formula & symmetry & system & theory & remark & result & expt. \\
\hline
In3HfO6 & R-3 & - & r2SCAN with the coupling to phonons & - & electronic heat capacity coefficient γel (r2SCAN functional) 4.78 mJ/(mol K²) & - \\
LiMnVO4 & Cmcm & temperature: 300, mass of: Li, mass: 63.5 & Boltzmann equation in r2SCAN+U, with Li's mass set to 63.5 & without scattering by spins & b-axis lattice thermal conductivity κl at room temperature from Boltzmann transport theory in r2SCAN+U, with one element assigned a different mass 3.49 W/mK; κph ∥ c (300 K, phonon BTE, r2SCAN+U, mass of one atomic species changed) 4.24 W/mK & - \\
Rb2GeTeO6 & R3 & - & r²SCAN & - & formation energy per atom -1.62 eV/atom & - \\
Sc4CoNi2 & I4/mmm & - & revTPSS & - & formation energy per atom -0.33 eV/atom & - \\
NiV4(PO4)6 & P-1 & - & r2SCAN+U & - & net spin moment 0.00 μB per atom & - \\
Hf3GeO8 & I-42m & - & strained cells' stresses (r2SCAN) & - & longitudinal modulus used as AMSET input 301 GPa & - \\
Sc6Co2H (10-4) surface & P21/c & spin-restricted & r²SCAN & - & E_surf 1.33 J/m² & - \\
ScNi4P3 & Pnma & - & r²SCAN & the magnetic order is undecided & largest atom-resolved magnetic moment 0.18 μ_B; saturation magnetization 0.05 T; spin polarization ratio at the Fermi energy (absolute value) 20 %; energy of the lowest non-ferromagnetic order relative to the ferromagnetic state 3 meV per magnetic atom & - \\
kawazulite (Bi2Te2Se) & - & - & rev-vdW-DF2 & - & mass density 7.59 g/cc; energy relative to competing phases -10 meV atom⁻¹ & density 8.08 g/cm³ (kawazulite, calculated from X-ray cell) \\
Sr4SeS3 & C2/m & - & r²SCAN & - & G 34 GPa; tensile modulus 82 GPa & - \\
CuGaSnS4 & I-4 & - & r²SCAN & - & max. principal κL (300 K, BTE, r2SCAN) 12.00 W/mK & - \\
WCo7 & P-6m2 & - & r²SCAN & - & V/N 11.1 Å³ per atom & - \\